Simulation summary

1. HfPt3Pd4 in Immm, (100) surface, 9.8 Å film: HSE06 density of states within about 0.2 eV of the Fermi energy 0.532 states/eV per atom
2. Hf2Ti2VSe10, As atom occupying a Se lattice site (As_Se) (next to 1 Hf and 2 Ti) in a sheet, 10% As: LDA density of states within about 0.4 eV of the Fermi energy 0.466 states/eV per atom, spin polarisation in the vicinity of the Fermi level 3.25 %, net magnetic moment of the simulation cell (spin only) 0.205 Bohr magnetons, highest spin magnetic moment among all atomic sites 0.165 Bohr magnetons